Computed values

compound & space group & system & theory & remark & HSE06 barrier min(Φ_e, Φ_h) for injection from InP at the most stable surface [eV] \\
\hline
NdGaO3 & Pnma & (121) surface, against: InP & band alignment (HSE06, as a correction to r2SCAN) & about 0.4 eV less on a face of like energy & 1.95 \\